DFT results

| Compound | Space group | System | experiment | Functional | Remark | Energy of formation [eV per atom] |
|---|---|---|---|---|---|---|
| Mg2Cd5S5Se2 | R3m | - | - | HSE06 | doubtful: it includes the strain energy of another functional's geometry | -0.88 |
| NbPb2S5Se | P3m1 | - | - | rev-vdW-DF2 | - | -0.35 |
| NiZnAs | P4/nmm | - | - | AM05 | doubtful: it includes the strain energy of another functional's geometry | -0.20 |
| NiMoSb2 | P6_3/mmc | - | - | BEEF-vdW | - | 0.03 |
| Y2AsBi | P4/mmm | - | - | MS-B86bl | - | -1.22 |
| Nb6CuP2 | P-62m | - | - | r²SCAN | - | -0.49 |
| Mg5S3Se2 | Cm | - | - | PBEsol | - | -1.33 |
| Na4Cu2I5Cl | C2/m | - | - | AM05 | doubtful: it includes the strain energy of another functional's geometry | -0.98 |
| In6AlP3As4 | R3m | - | - | r²SCAN | - | -0.15 |
| Pd2AuNiSn4 | P-3m1 | - | - | r²SCAN | - | -0.33 |
| Cu4ReTe3Se | Cm | - | - | MACE-MPA-0 (machine-learned potential) | - | 0.08 |
| TaHf2S2Se4 | Cm | - | - | HSE06+D3(BJ) | - | -1.39 |
| Ba4GaTaO8 | Cmmm | - | - | MACE-MPA-0 (machine-learned potential) | - | -2.83 |
| Cu2SnAs2 | I-42d | - | - | PET-OMAD-S (machine-learned potential) | - | 0.18 |
| NbMoS4 | - | 2D form | - | MACE-MPA-0 (machine-learned potential) | - | -0.94 |
| Cu2GeTe3 | Imm2 | - | Cu2GeTe3 (phase not stated): formation enthalpy = -92 kJ/mol (298 K, EMF) | PET-OMat-S (machine-learned potential) | - | -0.10 |